First-principles data

compound; space group; theory; result
Ga₃Sb₂; P3̄m1, no. 164; r²SCAN; volume per atom 25 Å^3/atom
LiIrS₂; P3̄m1, no. 164; PBEsol; "elastic constant C13 38.67 GPa; elastic constant C33 88.84 GPa; elastic constant C44 31.19 GPa; polycrystalline Poisson's ratio ν (Hill average) 0.262; polycrystalline longitudinal sound velocity 4.459 km/s; isotropic aggregate V_S 2.532 km/s"